Simulation summary

detailed balance with unit sticking on optB88-vdW//rev-vdW-DF2 predicts that cyclo[CH(CH2CH3)CH2CH2CH2CH2CH2] adsorbed on Mo(111) (remark: the same calculation in rev-vdW-DF2 missed its lab check on binding energies) has a log10 of the desorption rate constant in s⁻¹ (200 °C) of 7.5, a log10 of the desorption rate constant in s⁻¹ (300 °C) of 9.1 and a log10 of the desorption rate constant in s⁻¹ (400 °C) of 10.1.
PBEsol on HSE06 geometries predicts that a scandium-for-silicon substitution in alpha-quartz silicon(IV) oxide (charge +1, spin 1, about C1 symmetry, nucleus: Si with 4 O at 1.61 to 1.66 Å, 1.66 Å from the atom with the most spin) (remark: a lower, rearranged state exists; the isotropic part lacks core polarization) has an isotropic ²⁹Si hyperfine coupling a of 21.7 MHz and an axial ²⁹Si hyperfine coupling b (A∥ = a + 2b) of 0.59 MHz.